Computed values

1. isolated Cr atom on pristine Pnma-NiSi(010) (b < a, c): rev-vdW-DF2 (remark: the same calculation in r2SCAN+rVV10 missed its lab check on barriers; the adatom is metastable, as it's lower once it enters or rearranges the surface; the thin slab distorts; the surface is metastable, as it has a lower form) hopping barrier along the easiest diffusion direction 0.977 eV, activation energy for adatom hopping in the second easiest direction 1.492 eV